{"formula": "orthorhombic ScY", "sg": "No. 51", "case": "(101) slab, terminated by Sc over Sc", "xc": "r2SCAN meta-GGA", "work function [eV]": 2.99}
{"formula": "ScPd2Zn3", "sg": "P6/mmm", "case": "(0001) surface, ending in 3 Zn over ScPd2", "xc": "r2SCAN meta-GGA", "work function [eV]": 4.53}
{"formula": "hexagonal mercury", "sg": "No. 191", "case": "(10-10) slab, terminated by Hg over Hg", "experimental value": "Hg (solid, R-3m): work function 4.46 eV (polycrystal, 173 K, photoemission)", "xc": "r2SCAN meta-GGA", "work function [eV]": 4.19}
{"formula": "hexagonal AgAlZr", "sg": "No. 187", "case": "(10-10) slab, terminated by Ag over Al", "xc": "r2SCAN meta-GGA", "work function [eV]": 3.36}
{"formula": "Mo5B2P", "sg": "I4/mcm", "case": "(001) surface, ending in half a plane of P over 2 Mo", "xc": "r2SCAN meta-GGA", "work function [eV]": 4.44}
{"formula": "hexagonal BRh6Sn4", "sg": "No. 194", "case": "(0001) slab, terminated by half a plane of Sn over 3 Rh", "xc": "r2SCAN meta-GGA", "work function [eV]": 4.65}
{"formula": "Mg2Ni3Si Laves phase", "case": "(10-11) slab, terminated by half a plane of Ni over Mg", "xc": "r2SCAN meta-GGA", "work function [eV]": 3.43}
{"formula": "orthorhombic Co2Ni", "sg": "No. 63", "case": "(100) slab, terminated by Co over Co", "xc": "r2SCAN meta-GGA", "work function [eV]": 4.45}
{"formula": "Pt5Al3", "sg": "Pbam", "case": "(041) surface, ending in Pt2Al over PtAl", "xc": "r2SCAN meta-GGA", "work function [eV]": 5.12}
{"formula": "tetragonal Y3Zn4Zr", "sg": "No. 123", "case": "(100) slab, terminated by Y3Zr over 4 Zn", "xc": "r2SCAN meta-GGA", "work function [eV]": 3.37}
{"formula": "tetragonal RuScSn", "sg": "No. 139", "case": "(001) slab, terminated by ScSn over 2 Ru", "xc": "r2SCAN meta-GGA", "work function [eV]": 4.02}
{"formula": "rhombohedral B6CaNi12", "sg": "No. 166", "case": "(11-20) slab, terminated by CaNi2B2 over 3 Ni", "xc": "r2SCAN meta-GGA", "work function [eV]": 4.05}
{"formula": "cubic Co2FeGa", "sg": "No. 225", "case": "(111) slab, terminated by half a plane of Ga over Co", "xc": "r2SCAN meta-GGA", "work function [eV]": 4.69}
{"formula": "monoclinic Te4V3", "sg": "No. 12", "case": "(110) slab, terminated by Te over V and Te", "xc": "r2SCAN meta-GGA", "work function [eV]": 5.00}
{"formula": "orthorhombic strontium trisulfide", "sg": "No. 41", "case": "(011) slab, terminated by S over 2 S", "xc": "r²SCAN+rVV10", "work function [eV]": 4.72}
{"formula": "tetragonal TaW7", "sg": "No. 123", "case": "(100) slab, terminated by TaW3 over 4 W", "xc": "r2SCAN meta-GGA", "work function [eV]": 4.82}